First-principles data

crystal & case & functional & remark & isotropic ¹¹⁵In hyperfine coupling a [MHz] & axial ¹¹⁵In hyperfine coupling b (A∥ = a + 2b) [MHz] \\
\hline
cubic In$_{2}$O$_{3}$ & complex of an Al-for-In substitution and an Al-for-In substitution (AlIn–AlIn), charge +1, spin 1/2, on the In site with 6 O at a mean 2.18 Å and the In site with 6 O at a mean 2.19 Å, about C1 symmetry, nucleus: In with 6 O at 2.11 to 2.32 Å, 2.32 Å from the atom with the most spin & r2SCAN on HSE06 geometries & the isotropic part lacks core polarization & -221 & -4.79 \\